DFT results

According to DFT-PBE, rhombohedral CdMg$_4$Se$_5$ (No. 160) has an elastic constant C13 of 29.76 GPa, an elastic constant C33 of 75.89 GPa, an elastic constant C44 of 13.89 GPa, a Poisson's ratio (Hill average) of 0.342, a longitudinal speed of sound in a polycrystal of 4.269 km/s and a transverse speed of sound in a polycrystal of 2.092 km/s.

According to DFT-PBE, a neutral Ca-site vacancy (VCa) in calcite (calcium carbonate) (supercell size: 40 atoms, reference: pure elements) (remark: doubtful: it includes the strain energy of another functional's geometry) has a formation energy of 9.8 eV.

At the DFT-PBE level, a (110)-oriented surface of bcc vanadium (8.4 Å thin film) (remark: doubtful: it includes the strain energy of another functional's geometry) shows a surface energy of 2.4 J/m2. Measurements on V (bcc, Im-3m) find a mean surface energy of 2.5 J/m².

At the DFT-PBEsol level, tetragonal CuLaSrBO$_5$ (No. 100) shows a density of states within about 0.4 eV of the Fermi level of 0.098 states/eV per atom.

According to WC, a (110)-oriented surface of tetragonal WGeSi (No. 107) (13.9 Å thin film) has a density of states within about 0.2 eV of the Fermi level of 0.575 states/eV per atom.

At the HSE06@PBE level, a (010)-oriented surface of monoclinic Ga$_2$Al$_2$P$_2$AsSb (No. 8) (4.0 Å thin film) shows an electron affinity of 3.5 eV.

At the DFT-HSE06 level, orthorhombic InAl$_2$YN$_4$ (No. 65) shows a theoretical band gap of 1.9 eV.

At the SevenNet-0 (machine-learned potential) level, Co2Pt3Ni (C2/m) shows a shear modulus (Hill average) of 71.00 GPa, a Young's modulus (Hill average) of 193.0 GPa, a Poisson's ratio (Hill average) of 0.359, a longitudinal speed of sound in a polycrystal of 4.568 km/s, a transverse speed of sound in a polycrystal of 2.141 km/s and an elastic Debye temperature of 300.6 K.

According to DFT-PBE, orthorhombic GeSn$_2$SiO$_8$ (No. 47) has a mean distance from Sn to its 6 nearest neighbours of 2.066 Å.

According to r2SCAN+D3(BJ)-ATM, a substitutional In impurity at the Au site (InAu) in cubic AuIrMo$_6$ (No. 200) (site fraction 1/4) (remark: doubtful: the average over energy may be far from the value at the Fermi level itself, and can even change the other way) has a density of states within about 0.4 eV of the Fermi level of 0.939 states/eV per atom.

According to MACE-MPA-0 (machine-learned potential), cubic InAlNb$_6$ (No. 200) has an elastic Debye temperature of 358.4 K.

According to DFT-PBEsol, monoclinic Ir$_3$Ni$_3$Pd$_2$Si$_8$ (No. 8) has a density of 9.221 g/cm³, a mean distance to the nearest neighbour of 2.342 Å, a lattice constant a of 10.76 Å, a lattice constant b of 6.650 Å, a lattice constant c of 8.033 Å and a β of the conventional cell of 131.8 °.

According to DFT-r2SCAN, monoclinic In$_3$PAsSb (No. 8) has a formation energy of -0.3 eV/atom.

According to DFT-PBE, a (110)-oriented surface of beta-strontium disilicide (4.7 Å thin film) has a density of states within about 0.2 eV of the Fermi level of 0.356 states/eV per atom.

At the DFT-PBEsol level, neutral H in an interstitial position (H$_{i}$) in FeSi-type chromium monosilicide (32-atom supercell) (remark: doubtful) shows a net spin moment of the cell of 2.034 μB.

According to optB88-vdW, a neutral Pt-site vacancy (VPt) in monoclinic PdPtSe$_4$ (No. 10) (supercell size: 24 atoms, reference: pure elements) (remark: doubtful: it includes the strain energy of another functional's geometry) has a formation energy of 2.3 eV.

According to BLYP+U, the (101) surface of CuO (P42/mmc) (7.6 Å film) has a work function of 5.5 eV. Experiment gives CuO (tenorite, C2/c) a work function of 5.3 eV.

At the HSEsol level, the (100) surface of LaSi2NbO8 (I-4m2) (10.3 Å film) shows a theoretical smallest direct gap of 3.918 eV.

At the PET-OMat-S+D3(BJ) (machine-learned potential) level, Hg substituting for Ga (site 1 of 4) in Ga4Se3S (P3m1) (1 in 16) shows a substitution energy of 1.4 eV.

At the DFT (LDA) level, Hf2Ga (I4/mcm) shows a density of states within about 0.4 eV of the Fermi level of 0.931 states/eV per atom.

According to DFT-PBE, hexagonal YLa$_3$ (No. 194) has a formation energy of 0.0 eV/atom.

According to PW91, Fe substituting for Al in Co3RhAl4 (Im-3m) (1 in 16) has a density of states within about 0.4 eV of the Fermi level of 0.455 states/eV per atom, a spin polarisation near the Fermi level of 10.17 %, a net spin moment of the cell of 5.886 μB and a largest spin moment on one atom of 3.011 μB.

At the DFT-PBEsol level, cubic Na (sodium) (No. 229) shows a lattice constant a of 4.155 Å, a density of 1.065 g/cm³, a mean distance to the nearest neighbour of 3.598 Å and a mean distance from Na to its 8 nearest neighbours of 3.598 Å. In experiments on Na (Im-3m), a = 4.29 Å (bcc, 298 K) and the density is 0.968 g/cm³ (bcc, 293 K).

At the DFT-PBEsol level, tetragonal Nb$_5$Te$_4$ (No. 87) shows a formation energy of -0.4 eV/atom.

According to DFT-r2SCAN, a neutral Mg-site vacancy (VMg) in monoclinic CoMgO$_2$ (No. 7) (supercell size: 32 atoms, reference: pure elements) (remark: doubtful: it includes the strain energy of another functional's geometry) has a formation energy of 5.4 eV.

According to DFT-PBE, neutral antisite As on the N sublattice (AsN) (next to 1 Al) in trigonal Al$_3$InN$_3$As (No. 156) (+3% biaxial strain in the (0001) plane of the ordered structure, 32-atom supercell) has a density of states within about 0.4 eV of the Fermi level of 0.103 states/eV per atom.

At the HSEsol level, a (010)-oriented surface of monoclinic Sc$_2$InBN$_4$ (No. 8) (6.9 Å thin film) (remark: doubtful: the cells may differ in a second way, such as a distortion that only some of them made, so their differences needn't come from the stated change) shows an electron affinity of 2.2 eV.

According to DFT-PBE, a (10-10)-oriented surface of trigonal Al$_2$Co (No. 164) (9.5 Å thin film) has a net magnetic moment of 0.4 μB/atom.

According to rev-vdW-DF2, a neutral I-site vacancy (VI) in CdI2-type iron(II) iodide (in the iodine-rich limit, using a cell of 24 atoms) has a formation energy of 1.3 eV.

According to rev-vdW-DF2, a neutral Mo-site vacancy (VMo) in hexagonal MoWS$_4$ (No. 187) (24-atom supercell) (remark: doubtful: the moment doesn't fit the electron count, so bands are partly filled on this k-mesh) has a theoretical gap between filled and empty levels of 0.000 eV.

At the DFT-PBEsol level, a (111)-oriented surface of cubic TeS$_3$ (No. 229) (4.8 Å thin film) (remark: doubtful: it includes the strain energy of another functional's geometry) shows a surface energy of 0.3 J/m2.

At the DFT (LDA) level, SSe$_2$TeZn$_4$ (No. 6) shows a volume of 22 Å³/atom.